Calculated properties

Formula & Case & Theory & Remark & Thermodynamic charge transition level ε(-2/-3) referenced to the Al₀.₂₅Ga₀.₇₅N valence band maximum [eV] \\
\hline
V_Al near the Si₃N₄/Al₀.₂₅Ga₀.₇₅N interface on the polar faces of Al₀.₂₅Ga₀.₇₅N & 3.9 Å into the Al0.25Ga0.75N from interface 2, the N face, (000-1), of Al0.25Ga0.75N against Si3N4, at a site bonded to 4 N & TASK & one site in one model; a nearby site is lower; a lower state of another sort isn't counted; the defect moves or rebonds away from this site; not converged with the cell's size; the same calculation in HSE06 missed its lab check & 1.94 \\